Computed values

| compound | symmetry | system | functional | result |
|---|---|---|---|---|
| Ag₂AuCu₅ | Amm2, orthorhombic | at 5 GPa | r2SCAN | a 3.763 Å; b 7.395 Å; c 7.656 Å; density 11.39 g/cc; mean nearest-neighbour distance 2.612 Å; min. Cu–1NN distance 2.588 Å |
| Li₂CaAg₂Bi₂ | R3̄m, rhombohedral | - | PET-OMAD-S (machine-learned potential) | cell volume per atom 22 Å^3/atom |